crystal	functional	remark	result
amorphous Nb30Cu20Ni20Ti15Zr15	r²SCAN	a learned potential made the glass; this method failed its lab check	total thermal conductivity (100 K) 2.17 W/(m K); total thermal conductivity (150 K) 3.06 W/(m K); total thermal conductivity (200 K) 3.90 W/(m K); total thermal conductivity (250 K) 4.72 W/(m K); total thermal conductivity (400 K) 7.18 W/(m K); total thermal conductivity (500 K) 8.86 W/(m K)
amorphous W67P5N28 (at.%)	r²SCAN	a learned potential made the glass; this method failed its lab check	total thermal conductivity (100 K) 1.60 W/(m K); total thermal conductivity (150 K) 2.24 W/(m K); total thermal conductivity (200 K) 2.85 W/(m K); total thermal conductivity (250 K) 3.46 W/(m K); total thermal conductivity (400 K) 5.26 W/(m K); total thermal conductivity (500 K) 6.47 W/(m K)
amorphous Mo47W20N33 (at.%)	r²SCAN	a learned potential made the glass; this method failed its lab check	total thermal conductivity (600 K) 8.94 W/(m K)
amorphous Ta63Zr37 (at.%)	r²SCAN	a learned potential made the glass; some cells are partly ordered; this method failed its lab check	total thermal conductivity (100 K) 2.17 W/(m K); total thermal conductivity (150 K) 3.09 W/(m K); total thermal conductivity (200 K) 3.99 W/(m K); total thermal conductivity (250 K) 4.88 W/(m K); total thermal conductivity (400 K) 7.57 W/(m K); total thermal conductivity (500 K) 9.38 W/(m K)
amorphous Ni67Ca16W5P12 (at.%)	r²SCAN	a learned potential made the glass; this method failed its lab check	total thermal conductivity (600 K) 8.61 W/(m K)
amorphous Cu63Ti14Ni7N16 (at.%)	r²SCAN	a learned potential made the glass; the alloy has partly unmixed; some cells are partly ordered; this method failed its lab check	total thermal conductivity (600 K) 11.9 W/(m K)
amorphous Mo52Ta26Ti22 (at.%)	r²SCAN	a learned potential made the glass; some cells are partly ordered; this method failed its lab check	total thermal conductivity (100 K) 2.34 W/(m K); total thermal conductivity (150 K) 3.36 W/(m K); total thermal conductivity (200 K) 4.35 W/(m K); total thermal conductivity (250 K) 5.36 W/(m K); total thermal conductivity (400 K) 8.42 W/(m K); total thermal conductivity (500 K) 10.5 W/(m K)
amorphous Zr67B19La14	r²SCAN	a learned potential made the glass; this method failed its lab check	total thermal conductivity (100 K) 1.78 W/(m K); total thermal conductivity (150 K) 2.53 W/(m K); total thermal conductivity (200 K) 3.26 W/(m K); total thermal conductivity (250 K) 3.99 W/(m K); total thermal conductivity (400 K) 6.20 W/(m K); total thermal conductivity (500 K) 7.71 W/(m K)
amorphous W67Si33 (at.%)	r²SCAN	a learned potential made the glass; this method failed its lab check	total thermal conductivity (100 K) 1.73 W/(m K); total thermal conductivity (150 K) 2.46 W/(m K); total thermal conductivity (200 K) 3.16 W/(m K); total thermal conductivity (250 K) 3.86 W/(m K); total thermal conductivity (400 K) 6.01 W/(m K); total thermal conductivity (500 K) 7.48 W/(m K)
amorphous Ta50Y50	r²SCAN	a learned potential made the glass; this method failed its lab check	total thermal conductivity (100 K) 1.61 W/(m K); total thermal conductivity (150 K) 2.28 W/(m K); total thermal conductivity (200 K) 2.92 W/(m K); total thermal conductivity (250 K) 3.56 W/(m K); total thermal conductivity (400 K) 5.49 W/(m K); total thermal conductivity (500 K) 6.80 W/(m K)
amorphous Cu43Ni16Zr11B30 (at.%)	r²SCAN	a learned potential made the glass; this method failed its lab check	total thermal conductivity (100 K) 1.93 W/(m K); total thermal conductivity (150 K) 2.74 W/(m K); total thermal conductivity (200 K) 3.51 W/(m K); total thermal conductivity (250 K) 4.27 W/(m K); total thermal conductivity (400 K) 6.53 W/(m K); total thermal conductivity (500 K) 8.02 W/(m K)
amorphous Ti56Ta18Zr12Si14 (at.%)	r²SCAN	a learned potential made the glass; some cells are partly ordered; this method failed its lab check	total thermal conductivity (600 K) 9.04 W/(m K)
amorphous Ni67Ir22Ta11 (at.%)	r²SCAN	a learned potential made the glass; some cells are partly ordered; this method failed its lab check	total thermal conductivity (600 K) 14.6 W/(m K)
amorphous W62N38 (at.%)	r²SCAN	a learned potential made the glass; this method failed its lab check	total thermal conductivity (600 K) 6.97 W/(m K)
amorphous Zr32Cu31Ta19P18 (at.%)	r²SCAN	a learned potential made the glass; this method failed its lab check	total thermal conductivity (100 K) 1.62 W/(m K); total thermal conductivity (150 K) 2.27 W/(m K); total thermal conductivity (200 K) 2.88 W/(m K); total thermal conductivity (250 K) 3.50 W/(m K); total thermal conductivity (400 K) 5.37 W/(m K); total thermal conductivity (500 K) 6.64 W/(m K)
amorphous Cu51La49	r²SCAN	a learned potential made the glass; this method failed its lab check	total thermal conductivity (100 K) 2.00 W/(m K); total thermal conductivity (150 K) 2.89 W/(m K); total thermal conductivity (200 K) 3.77 W/(m K); total thermal conductivity (250 K) 4.64 W/(m K); total thermal conductivity (400 K) 7.24 W/(m K); total thermal conductivity (500 K) 8.96 W/(m K)
amorphous Ca70Ti20La10	r²SCAN	a learned potential made the glass; the alloy has partly unmixed; some cells are partly ordered; this method failed its lab check	total thermal conductivity (600 K) 10.9 W/(m K)
amorphous W73Ni27 (at.%)	r²SCAN	a learned potential made the glass; some cells are partly ordered; this method failed its lab check	total thermal conductivity (100 K) 2.28 W/(m K); total thermal conductivity (150 K) 3.23 W/(m K); total thermal conductivity (200 K) 4.15 W/(m K); total thermal conductivity (250 K) 5.06 W/(m K); total thermal conductivity (400 K) 7.78 W/(m K); total thermal conductivity (500 K) 9.61 W/(m K)
amorphous Ni44Ta31B18P7	r²SCAN	a learned potential made the glass; this method failed its lab check	total thermal conductivity (600 K) 8.38 W/(m K)
amorphous Cu50Mo50	r²SCAN	a learned potential made the glass; the alloy has partly unmixed; some cells are partly ordered; this method failed its lab check	total thermal conductivity (600 K) 12.9 W/(m K)
amorphous W63Ir37	r²SCAN	a learned potential made the glass; some cells are partly ordered; this method failed its lab check	total thermal conductivity (600 K) 10.5 W/(m K)
amorphous Mo72Ti16Nb12	r²SCAN	a learned potential made the glass; some cells are partly ordered; this method failed its lab check	total thermal conductivity (100 K) 2.80 W/(m K); total thermal conductivity (150 K) 4.00 W/(m K); total thermal conductivity (200 K) 5.15 W/(m K); total thermal conductivity (250 K) 6.29 W/(m K); total thermal conductivity (400 K) 9.72 W/(m K); total thermal conductivity (500 K) 12.1 W/(m K)
amorphous Zr72Ni22Mo6 (at.%)	r²SCAN	a learned potential made the glass; this method failed its lab check	total thermal conductivity (600 K) 10.4 W/(m K)
amorphous Ta40W40Si20	r²SCAN	a learned potential made the glass; this method failed its lab check	total thermal conductivity (600 K) 8.81 W/(m K)